Computed values

Task: estimate the B2GP-PLYP-D3(BJ)//ωB97X-D3(BJ) result for the gas-phase dissociative electron attachment e⁻ + Ti(CH2SiMe3)Cl3 → TiCl3 + CH2SiMe3⁻ (remark: not checked against measurements).
Answer: thermochemical threshold energy at 0 K 1.80 eV

Task: estimate the B2GP-PLYP-D3(BJ)//ωB97X-D3(BJ) result for the dissociation of an isolated IrOF3 molecule into IrF3 and O⁻ upon capture of a free electron (remark: not checked against measurements).
Answer: thermochemical threshold energy at 0 K 2.99 eV

Task: estimate the B2GP-PLYP-D3(BJ)//ωB97X-D3(BJ) result for the gas-phase reaction e + TiO(OH) → OH⁺ + TiO + 2e (remark: not checked against measurements).
Answer: thermochemical threshold energy at 0 K 17.49 eV

Task: estimate the ωB97M-V//ωB97X-D3(BJ) result for the gas-phase dissociative electron attachment e⁻ + MoCpH(CO) → MoH(CO) + Cp⁻ (remark: not checked against measurements).
Answer: thermochemical threshold energy at 0 K 2.18 eV

Q: What does r2SCAN-D4//ωB97X-D3(BJ) give for the gas-phase dissociative ionization e⁻ + Mo(iPr)F5 → Mo(iPr)F4⁺ (as loosely held pieces) + F + 2 e⁻ (remark: not checked against measurements; a ground state's spin is unsure; DFT may falsely share the charge between the ion's pieces)?
A: The thermochemical threshold energy at 0 K is 12.58 eV.

Task: estimate the CCSD(T)//ωB97X-D3(BJ) result for the gas-phase dissociative electron attachment e⁻ + AlCl(NHtBu) → Al(NHtBu) + Cl⁻ (remark: not checked against measurements).
Answer: thermochemical threshold energy at 0 K -0.22 eV

Q: What does B2GP-PLYP-D3(BJ)//ωB97X-D3(BJ) give for the gas-phase DEA process e⁻ + Si(OH) → Si + OH⁻ (remark: not checked against measurements)?
A: The thermochemical threshold energy at 0 K is 3.28 eV.

Task: estimate the r2SCAN-D4//ωB97X-D3(BJ) result for the gas-phase dissociative ionization e⁻ + Rh(allyl)3 → Rh(allyl)2 + allyl⁺ + 2 e⁻ (remark: not checked against measurements).
Answer: thermochemical threshold energy at 0 K 10.21 eV

Q: What does PBE0-D3(BJ)//ωB97X-D3(BJ) give for the gas-phase dissociative electron attachment e⁻ + Hf(NH2)3(NMe2) → Hf(NH2)2(NMe2) + NH2⁻ (remark: not checked against measurements)?
A: The thermochemical threshold energy at 0 K is 3.86 eV.

Q: What does B2GP-PLYP-D3(BJ)//ωB97X-D3(BJ) give for the gas-phase DEA reaction GeFCl2 + e⁻ → GeFCl⁻ + Cl (remark: not checked against measurements)?
A: The thermochemical threshold energy at 0 K is 0.68 eV.

Task: estimate the r2SCAN-D4//ωB97X-D3(BJ) result for the gas-phase dissociative ionization e⁻ + Se(tBu)Cl → Se(tBu) + Cl⁺ + 2 e⁻ (remark: not checked against measurements).
Answer: thermochemical threshold energy at 0 K 15.80 eV

Q: What does B2GP-PLYP-D3(BJ)//ωB97X-D3(BJ) give for the gas-phase dissociative electron attachment e⁻ + MoBr2(CO)3 → MoBr(CO)3 + Br⁻ (remark: not checked against measurements; a ground state's spin is unsure)?
A: The thermochemical threshold energy at 0 K is -0.61 eV.

Q: What does r2SCAN-D4//ωB97X-D3(BJ) give for the dipolar dissociation (DD) channel e⁻ + HCOCl → O⁻ + [CHCl]⁺ + e⁻ (gas phase) (remark: not checked against measurements)?
A: The thermochemical threshold energy at 0 K is 15.38 eV.

Q: What does r2SCAN-D4//ωB97X-D3(BJ) give for the gas-phase ion-pair formation e⁻ + WOF4(NHMe2) → WF4(NHMe2)⁺ + O⁻ + e⁻ (remark: not checked against measurements)?
A: The thermochemical threshold energy at 0 K is 13.06 eV.

Task: estimate the ωB97M-V//ωB97X-D3(BJ) result for the gas-phase electron-impact dissociative ionization e + HfCl2Br → HfClBr⁺ + Cl + 2e (remark: not checked against measurements).
Answer: thermochemical threshold energy at 0 K 12.66 eV

Q: What does B2GP-PLYP-D3(BJ)//ωB97X-D3(BJ) give for the gas-phase ion-pair formation e⁻ + Ni(OMe) → Ni⁺ + OCH3⁻ + e⁻ (remark: not checked against measurements; the double hybrid and the other functionals disagree; spin-contaminated; an electronic state is unsure)?
A: The thermochemical threshold energy at 0 K is 8.12 eV.

Task: estimate the CCSD(T)//ωB97X-D3(BJ) result for the gas-phase dissociative ionization e⁻ + MoCl4I → MoCl3I⁺ + Cl + 2 e⁻ (remark: not checked against measurements; some of this molecule's thresholds have a large triples correction).
Answer: thermochemical threshold energy at 0 K 10.35 eV

Q: What does r2SCAN-D4//ωB97X-D3(BJ) give for the gas-phase dissociative ionization e⁻ + InMe(nPr) → In(nPr) + CH3⁺ + 2 e⁻ (remark: not checked against measurements)?
A: The thermochemical threshold energy at 0 K is 11.30 eV.

Q: What does ωB97M-V//ωB97X-D3(BJ) give for the gas-phase dissociative ionization e⁻ + Pd(PMe3) → Pd + PMe3⁺ + 2 e⁻ (remark: not checked against measurements; unsure, as CCSD(T) disagrees)?
A: The thermochemical threshold energy at 0 K is 9.52 eV.

Q: What does r2SCAN-D4//ωB97X-D3(BJ) give for the gas-phase dissociative ionization e⁻ + MoCl2(NCMe)2 → MoCl2(NCMe)⁺ (rearranged) + MeCN + 2 e⁻ (NCMe: acetonitrile) (remark: not checked against measurements)?
A: The thermochemical threshold energy at 0 K is 8.08 eV.

Q: What does PBE0-D3(BJ)//ωB97X-D3(BJ) give for the gas-phase dissociative electron attachment e⁻ + YCl3(OMe2) → YCl2(OMe2)⁻ (as loosely held pieces) + Cl (remark: not checked against measurements)?
A: The thermochemical threshold energy at 0 K is 5.06 eV.

Q: What does r2SCAN-D4//ωB97X-D3(BJ) give for the gas-phase ion-pair formation e⁻ + TaCl(OEt) → Ta(OEt)⁺ + Cl⁻ + e⁻ (remark: not checked against measurements; a ground state's spin is unsure)?
A: The thermochemical threshold energy at 0 K is 8.26 eV.

Q: What does ωB97M-V//ωB97X-D3(BJ) give for the gas-phase dissociative ionization e⁻ + Ru(PhEt) → Ru + PhEt⁺ + 2 e⁻ (PhEt: ethylbenzene) (remark: not checked against measurements; an atom's spin-orbit lowering may be too small)?
A: The thermochemical threshold energy at 0 K is 10.51 eV.

Task: estimate the ωB97M-V//ωB97X-D3(BJ) result for the gas-phase dissociative electron attachment e⁻ + SnMe3(Me-amd) → SnMe2(Me-amd)⁻ (rearranged) + CH3 (Me-amd: N,N'-dimethylacetamidinato) (remark: not checked against measurements).
Answer: thermochemical threshold energy at 0 K 1.04 eV

Q: What does PBE0-D3(BJ)//ωB97X-D3(BJ) give for the LaCl3⁻ + AsH3 channel of dissociative attachment to LaCl3(AsH3) in the gas phase (remark: not checked against measurements)?
A: The thermochemical threshold energy at 0 K is -0.86 eV.

Q: What does ωB97M-V//ωB97X-D3(BJ) give for the gas-phase dissociative ionization e⁻ + AlH2(nPr) → AlH2 + nPr⁺ (rearranged) + 2 e⁻ (remark: not checked against measurements)?
A: The thermochemical threshold energy at 0 K is 10.44 eV.

Q: What does r2SCAN-D4//ωB97X-D3(BJ) give for the gas-phase DEA reaction C5F12 + e⁻ → CF3CF2CF2CF2CF2⁻ + F (parent molecule: perfluoropentane) (remark: not checked against measurements)?
A: The thermochemical threshold energy at 0 K is 3.25 eV.

Task: estimate the ωB97M-V//ωB97X-D3(BJ) result for the gas-phase dissociative ionization e⁻ + Li(dmae) → Li + dmae⁺ (rearranged) + 2 e⁻ (dmae: 2-dimethylaminoethoxo) (remark: not checked against measurements).
Answer: thermochemical threshold energy at 0 K 9.10 eV

Task: estimate the r2SCAN-D4//ωB97X-D3(BJ) result for the gas-phase dissociative electron attachment e⁻ + AlMe3(AsH3) → AlMe2(AsH3)⁻ + CH3 (remark: not checked against measurements).
Answer: thermochemical threshold energy at 0 K 2.56 eV

Q: What does ωB97M-V//ωB97X-D3(BJ) give for the gas-phase ion-pair formation e⁻ + PbBr → Pb⁺ + Br⁻ + e⁻ (remark: not checked against measurements)?
A: The thermochemical threshold energy at 0 K is 6.45 eV.

Task: estimate the B2GP-PLYP-D3(BJ)//ωB97X-D3(BJ) result for the gas-phase electron-impact dissociative ionization e + CH2F2 → CH2F⁺ + F + 2e (remark: this method's mean absolute error is over its lab check's limit).
Answer: thermochemical threshold energy at 0 K 14.02 eV

Q: What does r2SCAN-D4//ωB97X-D3(BJ) give for the dissociation of an isolated SiOClBr molecule into SiClBr and O⁻ upon capture of a free electron (remark: not checked against measurements)?
A: The thermochemical threshold energy at 0 K is 4.12 eV.